Task: estimate the DFT (r2SCAN) result for diffusion of interstitial magnesium in 4H-CSi (path: the lowest for long-range travel within one plane, charge +2) (remark: not checked against measurements).
Answer: ΔP$_{min}$, lowest principal value of the transition-state elastic dipole tensor less the orientational average of the ground-state one (P > 0 for expansion) -5.8 eV, middle principal value of the elastic dipole difference between the transition state and the orientational average of the ground state, positive for expansion 0.0 eV and maximum eigenvalue of the elastic dipole difference P$_{saddle}$ − ⟨P$_{gs}$⟩, with ⟨ ⟩ the average over orientations (positive = expansive) 22.4 eV